Simulation summary

We ran rev-vdW-DF2 on an ordered monolayer of the carboxylic acid C13H26O2 (R-COOH → RCOO* + H*, R = dodecyl, H* on a surface anion) on bare rutile GeO2(110) (3.74 molecules per nm², 2 per cell) (remark: sensitive to the slab's thickness) and found that its number of gauche bonds in the tails is 0 per cell, its mean number of bonds to the surface is 1.5 per molecule and its mean bond length from the molecule's O to the surface's Ge is 2.01 Å.

We ran rev-vdW-DF2 on an ordered monolayer of the carboxylic acid C11H5F17O2 (R-COOH → RCOO* + ½ H2, R = 1H,1H,2H,2H-perfluorodecyl) on bare Pd(111) (3.05 molecules per nm², 1 per cell) (remark: r2SCAN+rVV10's magnetism here may be an artefact) and found that its number of gauche bonds in the tails is 0 per cell, its mean number of bonds to the surface is 2 per molecule and its mean bond length from the molecule's O to the surface's Pd is 2.09 Å.

When an ordered monolayer of the carboxylic acid C5H10O2 (R-COOH → RCOO* + ½ H2, R = butyl) on bare WC(0001), ending in W (4.55 × 10¹⁴ molecules/cm², 1 per cell) is calculated with rev-vdW-DF2 (remark: a carboxylate has bent over, and binds through its carbon too), the number of gauche bonds in the tails is 0 per cell, the mean number of bonds to the surface is 5 per molecule, the mean bond length from the molecule's O to the surface's W is 2.02 Å and the mean bond length from the molecule's C to the surface's W is 2.49 Å.

We ran rev-vdW-DF2 on an ordered monolayer of the thiol C18H38S (R-SH → RS* + H*, R = octadecyl, H* on a surface anion) on bare β-Ga2O3(010) (4.37 molecules per nm², 3 per cell) and found that its number of gauche bonds in the tails is 0 per cell, its mean number of bonds to the surface is 1.33 per molecule and its mean bond length from the molecule's S to the surface's Ga is 2.35 Å.

We ran rev-vdW-DF2 on an ordered monolayer of the aminosilane C15H35NOSi (O-H* + R-SiMe2(NMe2) → O-SiMe2R* + HNMe2, R = 11-hydroxyundecyl) on 4H-SiC(0001) surface with 1 ML OH (one per outermost Si atom) (2.04 × 10¹⁴ molecules/cm², 1 per cell) (remark: on the hexagonally stacked one of this polytype's two terraces; the reference surface relaxed to a lower form) and found that its number of gauche bonds in the tails is 0 per cell, its mean number of bonds to the surface is 1 per molecule and its bond length from the molecule's Si to the surface's O is 1.68 Å.

We ran rev-vdW-DF2 on an ordered monolayer of the phosphonic acid C4H11O3P (R-PO(OH)2 → RPO3H* + ½ H2, R = butyl) on bare Pt(111) substrate (4.28 × 10¹⁴ molecules/cm², 2 per cell) and found that its number of gauche bonds in the tails is 0 per cell, its mean number of bonds to the surface is 2 per molecule and its mean bond length from the molecule's O to the surface's Pt is 2.17 Å.

We ran rev-vdW-DF2 on an ordered monolayer of the amine C12H27N (R-NH2 → RNH2*, R = dodecyl) on bare Re(0001) substrate (3.81 × 10¹⁴ molecules/cm², 1 per cell) and found that its number of gauche bonds in the tails is 0 per cell, its mean number of bonds to the surface is 1 per molecule and its bond length from the molecule's N to the surface's Re is 2.29 Å.

We ran rev-vdW-DF2 on an ordered monolayer of the phosphonic acid C4H11O3P (R-PO(OH)2 → RPO3H* + ½ H2, R = butyl) on bare CoSi2(111), ending in a Si-Co-Si trilayer (3.28 × 10¹⁴ molecules/cm², 2 per cell) (remark: a proton has passed between the heads, so the equation gives their average form; includes a rearrangement of the surface) and found that its number of gauche bonds in the tails is 0 per cell, its mean number of bonds to the surface is 2 per molecule and its mean bond length from the molecule's O to the surface's Si is 1.82 Å.

We ran rev-vdW-DF2 on an ordered monolayer of the alkyne C6H10 (R-C≡CH → RCC* + ½ H2, R = butyl) on bare Ag(111) substrate (3.97 × 10¹⁴ molecules/cm², 2 per cell) and found that its number of gauche bonds in the tails is 0 per cell, its mean number of bonds to the surface is 3 per molecule and its mean bond length from the molecule's C to the surface's Ag is 2.29 Å.

When an ordered monolayer of the carboxylic acid C13H26O2 (R-COOH → RCOO* + ½ H2, R = dodecyl) on bare TiC(100) (5.36 molecules per nm², 1 per cell) is calculated with rev-vdW-DF2, the number of gauche bonds in the tails is 0 per cell, the mean number of bonds to the surface is 2 per molecule and the mean bond length from the molecule's O to the surface's Ti is 2.06 Å.

When an ordered monolayer of the phosphonic acid C11H23O3P (R-PO(OH)2 → RPO3H* + ½ H2, R = undec-10-enyl) on bare W(110) substrate (4.04 × 10¹⁴ molecules/cm², 2 per cell) is calculated with rev-vdW-DF2, the number of gauche bonds in the tails is 0 per cell, the mean number of bonds to the surface is 3 per molecule and the mean bond length from the molecule's O to the surface's W is 2.31 Å.

When an ordered monolayer of the thiol C4H10S (R-SH → RS* + ½ H2, R = butyl) on pristine NiAl(110) (3.46 × 10¹⁴ molecules/cm², 2 per cell) is calculated with rev-vdW-DF2, the number of gauche bonds in the tails is 0 per cell, the mean number of bonds to the surface is 3 per molecule, the mean bond length from the molecule's S to the surface's Ni is 2.26 Å and the mean bond length from the molecule's S to the surface's Al is 2.46 Å.

We ran rev-vdW-DF2 on an ordered monolayer of the carboxylic acid C12H24O3 (R-COOH → RCOO* + ½ H2, R = 11-hydroxyundecyl) on bare Al(111) substrate (4.15 × 10¹⁴ molecules/cm², 2 per cell) and found that its number of gauche bonds in the tails is 0 per cell, its mean number of bonds to the surface is 2 per molecule and its mean bond length from the molecule's O to the surface's Al is 1.93 Å.

When an ordered monolayer of the thiol C12H23F3S (R-SH → RS* + ½ H2, R = 12,12,12-trifluorododecyl) on pristine TiN(100) (3.74 × 10¹⁴ molecules/cm², 1 per cell) is calculated with rev-vdW-DF2, the number of gauche bonds in the tails is 0 per cell, the mean number of bonds to the surface is 2 per molecule and the mean bond length from the molecule's S to the surface's Ti is 2.64 Å.